Calculated properties

1. Fe3RuY2 (space group No. 166), (02-21)-oriented surface: DFT (r2SCAN) work function 3.3 eV
2. CrGe2 (space group No. 140), (001)-oriented surface: DFT (r2SCAN) work function 3.7 eV
3. TaPtCu (space group Pnma), (100) surface: DFT (r2SCAN) work function 4.9 eV
4. cubic Laves phase CaNi2, (311)-oriented surface: DFT (r2SCAN) work function 3.2 eV
5. Fe4NiPt2 (space group No. 139), (107)-oriented surface: DFT (r2SCAN) work function 4.7 eV
6. tetragonal Si3W5, (211)-oriented surface: DFT (r2SCAN) work function 4.6 eV
7. MoN2Zr (space group No. 62), (011)-oriented surface: DFT (r2SCAN) work function 2.7 eV
8. BeNb6Sn (space group No. 200), (210)-oriented surface: DFT (r2SCAN) work function 4.4 eV